Calculated properties

| compound | space group | system | functional | remark | result |
|---|---|---|---|---|---|
| Nb2AsP | Imm2 | +0.5% biaxial strain in the (001) plane | DFT (PBE) | doubtful | density of states N(E) averaged over approximately EF ± 0.2 eV 0.182 states/eV per atom |
| MnFeGe | P6_3/mmc, #194 | - | DFT-LDA | - | density of states N(E) averaged over approximately EF ± 0.2 eV 0.789 states/eV per atom; degree of spin polarisation around EF 3.64 %; maximum site-projected spin moment 2.012 μ_B |
| HfSnS2Te2 | - | freestanding sheet, -3% uniaxial strain in its plane, at right angles to a shortest lattice vector | DFT (PBEsol) | - | density of states N(E) averaged over approximately EF ± 0.2 eV 0.272 states/eV per atom; in-plane uniaxial stress (+ tensile, − compressive) -1.600 N/m |
| vanadium(IV) selenide | - | freestanding sheet | DFT (PBEsol) | doubtful | density of states N(E) averaged over approximately EF ± 0.2 eV 0.731 states/eV per atom; degree of spin polarisation around EF -11.14 %; maximum site-projected spin moment 0.255 μ_B |
| Hf4ZrC4P | R3m | - | LAK | - | density of states N(E) averaged over approximately EF ± 0.2 eV 0.135 states/eV per atom |
| Sr2CuAsO6 | Fm-3m, #225 | on the lattice of Sr2CuSbO6 | SCAN | - | density of states N(E) averaged over approximately EF ± 0.2 eV 0.648 states/eV per atom |
| CsScBr2Cl | P4/mmm, #123 | +1.5% biaxial strain in the (110) plane | DFT (PBE) | - | density of states N(E) averaged over approximately EF ± 0.2 eV 0.555 states/eV per atom |
| In2Ag3Sn2 | C2/m, #12 | +0.75% shear strain between [100] and [010] | DFT (PBE) | - | density of states N(E) averaged over approximately EF ± 0.2 eV 0.345 states/eV per atom; elastic strain energy -0.056 meV/atom; shear stress 0.045 GPa |
| B2 TiRu | Pm-3m, #221 | at 3 GPa | r2SCAN meta-GGA | - | density of states N(E) averaged over approximately EF ± 0.2 eV 0.227 states/eV per atom; average band velocity magnitude at EF 7.545 10⁵ m/s |
| K2PdH4 | I4/mmm, #139 | - | r2SCAN meta-GGA | - | density of states N(E) averaged over approximately EF ± 0.2 eV 0.167 states/eV per atom |
| AlB2-type HfB2 | P6/mmm | +0.8% uniaxial strain along [0001] | SCAN | - | density of states N(E) averaged over approximately EF ± 0.2 eV 0.096 states/eV per atom; elastic strain energy 0.655 meV/atom; longitudinal stress in uniaxial tension (+) or compression (−) 3.322 GPa |
| Mg5Pb | R32, #155 | - | LAK | - | density of states N(E) averaged over approximately EF ± 0.2 eV 0.391 states/eV per atom |
| TiSSe | - | sheet | DFT-LDA | - | density of states N(E) averaged over approximately EF ± 0.2 eV 0.284 states/eV per atom; average in-plane Young's modulus of the sheet 67.93 N/m |
| CrMn2 | Fmmm | - | rSCAN | doubtful | density of states N(E) averaged over approximately EF ± 0.2 eV 1.098 states/eV per atom; average band velocity magnitude at EF 2.946 10⁵ m/s; degree of spin polarisation around EF 53.76 %; maximum site-projected spin moment 1.604 μ_B |
| In5AgTe3 | P-62m | - | DFT (PBEsol) | - | density of states N(E) averaged over approximately EF ± 0.2 eV 0.363 states/eV per atom |
| TiCo | Pm-3m, #221 | - | WC | - | density of states N(E) averaged over approximately EF ± 0.2 eV 1.099 states/eV per atom; average band velocity magnitude at EF 3.287 10⁵ m/s; degree of spin polarisation around EF 10.31 %; maximum site-projected spin moment 0.699 μ_B |
| Pb2TiRuO6 | Pmm2, #25 | - | r2SCAN meta-GGA | - | density of states N(E) averaged over approximately EF ± 0.2 eV 0.139 states/eV per atom; degree of spin polarisation around EF -79.12 %; maximum site-projected spin moment 1.413 μ_B |
| PrPd2Sb2 | I4/mmm, #139 | on the lattice of PrNi2Sb2 | DFT (PBE) | doubtful | density of states N(E) averaged over approximately EF ± 0.2 eV 1.765 states/eV per atom |
| Sr2LuIn | Fm-3m, #225 | - | WC | - | density of states N(E) averaged over approximately EF ± 0.2 eV 0.558 states/eV per atom; average band velocity magnitude at EF 3.673 10⁵ m/s |
| Sc2YN3 | P-3m1, #164 | on the lattice of Sc2InN3 | TPSS | - | density of states N(E) averaged over approximately EF ± 0.2 eV 0.028 states/eV per atom |
| Zr3AlN | Cmcm, #63 | -0.5% biaxial strain in the (001) plane | DFT (PBE) | - | density of states N(E) averaged over approximately EF ± 0.2 eV 0.601 states/eV per atom; elastic strain energy 0.835 meV/atom; direction-averaged in-plane stress σip (positive for tension) -1.381 GPa |
| VCo2Ge | Fm-3m, #225 | at 8 GPa | DFT (PBEsol) | - | density of states N(E) averaged over approximately EF ± 0.2 eV 1.248 states/eV per atom; average band velocity magnitude at EF 1.663 10⁵ m/s; degree of spin polarisation around EF 10.66 %; maximum site-projected spin moment 0.921 μ_B |
| D023 zirconium trialuminide | - | at 15 GPa | r²SCAN+rVV10 | - | density of states N(E) averaged over approximately EF ± 0.2 eV 0.237 states/eV per atom |
| SrRuN2 | P4/nmm, #129 | - | r2SCAN meta-GGA | - | density of states N(E) averaged over approximately EF ± 0.2 eV 0.512 states/eV per atom |